InP in #216, under equibiaxial tensile strain in the (100) plane, relaxed along the normal; r2SCAN meta-GGA; separation of the indium–phosphorus neighbours most extended by the load when biaxially strained by 0%: 2.558 angstrom; separation of the indium–phosphorus neighbours most extended by the load when biaxially strained by 0.8%: 2.564 angstrom; separation of the indium–phosphorus neighbours most extended by the load when biaxially strained by 2%: 2.573 angstrom; separation of the indium–phosphorus neighbours most extended by the load when biaxially strained by 4%: 2.589 angstrom; separation of the indium–phosphorus neighbours most extended by the load when biaxially strained by 6%: 2.605 angstrom; separation of the indium–phosphorus neighbours most extended by the load when biaxially strained by 8%: 2.622 angstrom
InGaZnO4 in P2/m, interstitial O, Ga and Zn ordered in rows, charge +1, spin 1/2, about Cs symmetry, nucleus: O with 1 O at 1.31 Å, 1 Ga at 2.04 Å and 1 In at 2.31 Å, part of the defect and with the most spin; PBEsol on HSE06 geometries (remark: the state is in doubt; the sign means little, as η is near 1); ¹⁷O NQCC: -13.0 MHz
IrCl(CO)$_{3}$···H pre-reaction complex for gas-phase abstraction leading to Ir(CO)$_{3}$ + HCl, doublet state; ωB97X-D3(BJ); S − ΣS(free reactants) at 298 K, 1 bar: -101.1 J/(mol K); r_Ir–H (extra reactant–reactant bond): 1.60 angstrom; order of the additional iridium-hydrogen bond between the two reacting species from Mayer analysis: 0.81; q$_{Hirshfeld}$ (first reactant fragment): 0.03 e; sum of atomic spin populations over the first reactant: 0.88
gas-phase dissociation GaH3(py)⁺ → GaH3⁺ (as loosely held pieces) + pyridine, py: pyridine; ωB97M-V//ωB97X-D3(BJ) (remark: not checked against measurements); ΔE$_{diss}$(0 K): 2.70 eV
amorphous HfSiO$_{4}$ network, one H2 molecule, at one supercell's bottleneck, ringed by 4 Hf, 2 Si and 6 O atoms and centred 2 Å from the nearest atom of the empty host, with a closest H–O contact of 2.10 Å; PBE0-D3(BJ) on r2SCAN+rVV10 geometries (remark: not checked against measurements; a learned potential made the glass); bottleneck energy of the easiest permeation path through the glass, relative to the permeant in vacuum: 0.40 eV; overall diffusion barrier along the optimal minimum-energy path (MEP) through the glass, referenced to the lowest-energy site: 0.62 eV
clean Ru(0001) surface versus an a-SiO$_{2}$ surface with 4.1 OH groups per nm², initial uptake of (2,4-dimethylpentadienyl)(ethylcyclopentadienyl)ruthenium after the inhibitor acetylacetone (enol) (100 Pa; a layer with a one-molecule gap in each cell wherever it stays), precursor partial pressure 10 Pa; transition-state theory on r2SCAN+rVV10 (no better than guessing on published processes) (remark: this method missed its lab check on sticking probabilities; first steps on ideal surfaces, not a film's selectivity; one patch of a glass that a learned potential made; the slab has a lower form; this approach missed its lab check on selectivity; uptake on Ru(0001) may be too high; uptake on SiO2 is rough); lg of the substrate-to-substrate uptake rate ratio, Ru(0001) divided by SiO$_{2}$, T = 250 °C: 7.1; lg of the substrate-to-substrate uptake rate ratio, Ru(0001) divided by SiO$_{2}$, T = 350 °C: 5.5
YBi$_{2}$Cu$_{2}$O$_{4}$Se$_{2}$ in #139, cell and coordinates from the r²SCAN meta-GGA; r2SCAN + SOC; v$_{F}$ (Fermi-surface average): 3.38 ×10⁵ m/s
CoP in #62; optB88-vdW//rev-vdW-DF2 (remark: not checked against measurements); enthalpy of formation (from solid Co and black phosphorus): -0.5 eV per atom